KCu2PS4 in No. 57, no spin by r²SCAN => volume 23.3 Å³/atom